DFT results

beta-gallium oxide, point defect Be_Ga, charge +1, spin 1, on the Ga site with 4 O at a mean 1.84 Å, about C1 symmetry, nucleus: Ga with 4 O at 1.83 to 1.87 Å, 5.13 Å from the atom with the most spin by DD-PBE0 on HSE06 geometries (remark: a lower, rearranged state exists) -> nuclear quadrupole coupling constant (NQCC) of gallium-69 20.5 MHz, Voronoi spin population of the atom -0.003 electrons
wurtzite gallium nitride in P63mc, N_i-Mn_Ga complex, charge -1, spin 2, about Cs symmetry, nucleus: Ga with 4 N at 1.89 to 1.96 Å, 3.21 Å from the atom with the most spin, mean of 2 alike by PBEsol on HSE06 geometries -> nuclear quadrupole coupling constant (NQCC) of gallium-69 -13.1 MHz, Voronoi spin population of the atom 0.011 electrons